Simulation summary

Q: What does r2SCAN+rVV10 give for the reaction O-H* + RuCp2 → O-Ru(C5H5)* + CpH (RuCp2 = bis(cyclopentadienyl)ruthenium) on methylated amorphous SiO2 (a model of SiOCH), with 2.8 Si-CH3 and 1.4 OH per nm² (1.45 nm² cell) (remark: one patch of a glass that a learned potential made; the slab may have a lower form)?
A: The H-C distance at the transition state (a bond that the reaction forms) is 1.35 Å, the Ru-O distance at the transition state (a bond that the reaction forms) is 2.16 Å, the O-H distance at the transition state (a bond that the reaction breaks) is 1.26 Å, the Ru-C distance at the transition state (a bond that the reaction breaks, shortest of 5) is 2.16 Å, the Ru-C distance at the transition state (a bond that the reaction breaks, longest of 5) is 3.09 Å and the lower bound on the transition state's imaginary frequency is 1084 cm-1.